{"formula": "TiMo2Ge6", "sg": "C222", "xc": "HSE06", "density of states within about 0.4 eV of the Fermi energy [states/eV per atom]": 0.260}
{"formula": "tetragonal Ba2PdZn3Ga4", "sg": "P-4m2", "case": "neutral zinc monovacancy (VZn) (4-fold site), supercell size: 30 atoms", "xc": "r2SCAN", "average outward displacement of the defect's nearest neighbors [Å]": -0.071, "maximum displacement of a host atom from its unrelaxed position [Å]": 0.222}
{"formula": "GdCuO2", "case": "(11-20)-oriented slab, approximately 7 Å thick, indexed in the unit cell of the ordered structure", "xc": "r2SCAN", "ionisation energy [eV]": 3.9}
{"formula": "Y5SbSe4", "sg": "C2/m", "case": "Cl substituting for Se (site 2 of 2), 1 in 20", "xc": "LDA", "remark": "doubtful: it includes the strain energy of another functional's geometry", "substitution energy [eV]": 1.0}
{"formula": "trigonal YCu3P2", "sg": "P-3m1", "xc": "PBEsol", "density of states within about 0.2 eV of the Fermi energy [states/eV per atom]": 0.088}
{"formula": "tetragonal MgLa2Zn3Al4", "sg": "P-4m2", "xc": "LDA", "density of states within about 0.4 eV of the Fermi energy [states/eV per atom]": 0.320}
{"formula": "monoclinic CoNi3Ge4", "sg": "Pm", "case": "neutral nickel monovacancy (VNi) (site 1 of 3), 32-site supercell, all Δμ = 0 relative to the elemental phases", "xc": "HSE06", "remark": "doubtful: it includes the strain energy of another functional's geometry", "ΔEf [eV]": 1.4}
{"formula": "tetragonal HfPt2Au(1 1 0) surface", "sg": "P4/mmm", "case": "12.2 Å thick", "xc": "HSE12", "remark": "doubtful: it includes the strain energy of another functional's geometry", "specific surface energy [J m⁻²]": 1.5}
{"formula": "hexagonal ZrWMo2S8", "sg": "P-6m2", "case": "neutral sulfur monovacancy (VS) (site 4 of 4), 36-site supercell, all Δμ = 0 relative to the elemental phases", "xc": "r2SCAN+SOC", "remark": "doubtful: it includes the strain energy of another functional's geometry", "ΔEf [eV]": 2.4}
{"formula": "monoclinic H2MnAsO5", "sg": "C2/c", "case": "neutral arsenic-on-manganese antisite defect (AsMn), 36-site supercell, all Δμ = 0 relative to the elemental phases", "xc": "HSE06", "remark": "not the ground state", "ΔEf [eV]": 3.9}
{"formula": "orthorhombic MgY2O4", "sg": "Imma", "case": "neutral magnesium monovacancy (VMg), supercell size: 28 atoms", "xc": "HSE06", "remark": "doubtful: the cell, or its vacuum, may be too small for this result", "calculated largest eigenvalue gap in the neighborhood of the Fermi level [eV]": 2.799, "calculated electronic gap between occupied and empty levels [eV]": 1.927}
{"formula": "ScBr2I", "sg": "C2/m", "case": "sheet, 1 layer", "xc": "LDA", "CBM depth below vacuum [eV]": 4.3}